compound, case, functional, remark, absolute out-of-plane displacement from the sheet mid-plane [Å]
single Sr atom on freestanding pristine monolayer 1T-HfS2, relaxed adsorption geometry, r2SCAN+rVV10, this method missed its lab check, 3.23